Relaxed structures from a DFT study of the aqueous cleavage of the Si-F bond of Si(SiH3)3-F (a cluster model of silicon after a halogen's etch) by water; 4 further explicit waters

They can include metastable forms and fragments. Learned potentials proposed many of the starting structures.

The reactants' complex (1 F, 19 H, 5 O and 4 Si atoms, singlet), relaxed in B3LYP-D4 in a continuum of water:
29
pbc="F F F"
Si 3.169 -0.966 0.378
Si 1.941 -0.084 -1.425
Si -0.18 -1.063 -1.731
Si 1.924 2.268 -1.537
F 2.799 -0.551 -2.783
O -1.758 2.105 0.169
O -2.84 -1.892 1.655
O 0.528 0.722 0.831
O -3.711 0.2 0.139
O -0.306 -1.263 2.43
H 2.365 -1.961 1.135
H 3.598 0.106 1.313
H 4.389 -1.652 -0.133
H -0.123 -1.971 -2.91
H -0.591 -1.861 -0.55
H -1.214 -0.031 -1.993
H 2.833 2.725 -2.624
H 0.557 2.773 -1.833
H 2.381 2.873 -0.259
H -1.598 2.46 -0.719
H 0.258 -2.028 2.24
H -3.167 -1.146 1.089
H -2.846 -2.669 1.074
H 1.039 1.31 1.408
H -0.925 1.624 0.398
H -4.501 0.605 0.528
H -3.025 0.916 0.139
H -1.216 -1.534 2.142
H 0.219 -0.016 1.428

The products' complex (1 F, 19 H, 5 O and 4 Si atoms, singlet), relaxed in B3LYP-D4 in a continuum of water:
29
pbc="F F F"
Si -2.26 0.198 -2.923
Si -0.877 -0.847 -1.339
Si 0.271 -2.654 -2.319
Si -2.185 -1.65 0.447
F 1.334 3.698 1.132
O 0.029 0.454 2.987
O 1.928 -0.328 1.132
O 0.202 0.318 -0.798
O 3.415 1.925 1.267
O -0.538 2.222 1.025
H -3.257 -0.785 -3.422
H -1.466 0.701 -4.076
H -2.986 1.345 -2.314
H 1.184 -3.291 -1.332
H 1.081 -2.207 -3.484
H -0.707 -3.674 -2.784
H -3.14 -2.679 -0.047
H -2.962 -0.549 1.078
H -1.327 -2.27 1.493
H 0.699 -0.003 2.429
H -0.633 -0.219 3.203
H 2.557 0.439 1.201
H 2.472 -1.128 1.076
H -0.448 1.613 1.808
H 0.892 0.02 -0.141
H 2.721 2.621 1.25
H 0.499 3.058 1.083
H -0.369 1.624 0.255
H 3.872 2.047 2.113

An intermediate (1 F, 19 H, 5 O and 4 Si atoms, singlet), relaxed in B3LYP-D4 in a continuum of water:
29
pbc="F F F"
Si -1.173 1.57 2.123
Si -1.035 -0.402 0.85
Si -2.769 -0.752 -0.698
Si 1.046 -1.47 0.626
F -1.632 -1.428 2.091
O 2.67 1.677 2.507
O -0.275 1.08 -0.851
O 2.023 2.335 -0.097
O 0.323 -0.298 -3.144
O -0.388 -2.833 -2.327
H -0.42 1.396 3.396
H -2.601 1.794 2.488
H -0.673 2.794 1.451
H -3.279 -2.146 -0.58
H -3.9 0.159 -0.362
H -2.396 -0.504 -2.111
H 1.817 -1.098 -0.584
H 0.856 -2.946 0.638
H 1.883 -1.14 1.816
H 2.094 2.09 3.17
H 2.522 0.724 2.621
H 0.547 1.565 -0.584
H 1.278 -0.296 -3.309
H 1.934 3.3 -0.132
H 2.235 2.132 0.846
H 0.111 -1.229 -2.889
H -0.038 0.609 -1.689
H 0.329 -3.485 -2.376
H -1.088 -3.197 -2.89

An intermediate (1 F, 19 H, 5 O and 4 Si atoms, singlet), relaxed in B3LYP-D4 in a continuum of water:
29
pbc="F F F"
Si -0.347 -2.139 -0.07
Si 0.666 -0.402 1.141
Si 2.237 -1.136 2.725
Si 0.998 1.836 0.496
F 2.161 -0.73 -0.156
O -2.875 0.537 0.815
O -0.915 0.409 -2.982
O -0.766 -0.166 2.208
O 1.699 -0.169 -2.684
O -2.139 1.724 -1.233
H -0.316 -1.954 -1.543
H -1.768 -2.386 0.31
H 0.393 -3.403 0.212
H 1.741 -1.067 4.132
H 2.63 -2.554 2.48
H 3.49 -0.33 2.671
H 0.894 2.075 -0.966
H 0.052 2.778 1.163
H 2.372 2.26 0.896
H -3.364 -0.278 0.621
H -2.93 2.085 -1.671
H 0.055 0.221 -2.831
H -1.325 -0.46 -3.112
H -0.644 0.46 2.938
H -2.088 0.26 1.386
H 2.25 0.596 -2.907
H 1.909 -0.372 -1.734
H -1.617 1.137 -1.934
H -2.454 1.168 -0.372
